Simulation summary

Calculations on a vacancy of O next to a vacancy of O in HfZrO4 [Pc] (on the O site with 2 Hf + 1 Zr neighbours at a mean 2.11 Å and the O site with 2 Hf + 2 Zr neighbours at a mean 2.19 Å, net spin 0 μB at charge +2 and 1 μB at charge +1) with HISS (remark: a lower electronic state was found; such values missed their lab check) yield a lattice relaxation energy in charge state +2, starting from the relaxed structure of charge state +1 of 1.28 eV, a Huang-Rhys parameter for charge state +2, from the relaxed geometry of charge state +1 of 43, a 1D effective phonon energy ħΩ, charge +2, +2/+1 CCD of 25 meV, a lattice relaxation energy in charge state +1, starting from the relaxed structure of charge state +2 of 1.30 eV, a Huang-Rhys parameter for charge state +1, from the relaxed geometry of charge state +2 of 43 and a 1D effective phonon energy ħΩ, charge +1, +2/+1 CCD of 26 meV.